LDA predicts that trigonal NaCrSe2 [P-3m1] has a bulk modulus of 59 GPa.